{"formula": "ordered ferroelectric HZO", "sg": "Pc, No. 7", "case": "phosphorus diffusing interstitially, +5 charge state", "xc": "r²SCAN", "remark": "r2SCAN's barrier changed by -0.33 eV from the smaller supercell to the larger, so it may not be converged in the cell's size", "migration barrier (along [1 0 0]) [eV]": 1.54, "upper bound on the migration barrier (within the (0 1 0) plane) [eV]": 1.95, "upper bound on the migration barrier (in all three dimensions) [eV]": 3.38}
{"formula": "4H-silicon carbide", "case": "palladium diffusing interstitially, neutral", "xc": "CCSD(T) embedded in RPA+", "remark": "this method missed its lab check", "migration barrier (within the (0 0 1) plane) [eV]": 0.89}
{"formula": "zinc-blende ZnS", "case": "magnesium diffusing interstitially, +2 charge state", "xc": "r²SCAN", "remark": "this method missed its lab check", "migration barrier (in all three dimensions) [eV]": 0.91}
{"formula": "monoclinic hafnia", "case": "nickel diffusing interstitially, neutral", "xc": "CCSD(T) embedded in RPA+", "remark": "this method missed its lab check", "migration barrier (within the (1 0 0) plane) [eV]": 1.92}
{"formula": "β-gallium(III) oxide", "case": "manganese diffusing interstitially, +2 charge state, unpaired electrons: 5", "xc": "r²SCAN", "remark": "this method missed its lab check", "migration barrier (along [0 1 0]) [eV]": 0.61}
{"formula": "hexagonal boron nitride", "sg": "P63/mmc, No. 194", "case": "manganese diffusing interstitially, +2 charge state, unpaired electrons: 5", "xc": "HSE06", "migration barrier (within the (0 0 1) plane) [eV]": 0.51}
{"formula": "BAs", "case": "Br migration by the interstitial mechanism, zinc-blende, charge -1", "xc": "RPA+ on r2SCAN's orbitals", "remark": "r2SCAN's gap at that k-point is only 0.43 eV in one structure, and the RPA is unsure at small gaps; this method missed its lab check", "migration barrier (in all three dimensions) [eV]": 1.06}
{"formula": "Al2O3", "case": "Ni migration by the interstitial mechanism, θ-phase, charge 0", "xc": "r²SCAN", "remark": "this method missed its lab check", "migration barrier (along [0 1 0]) [eV]": 0.44}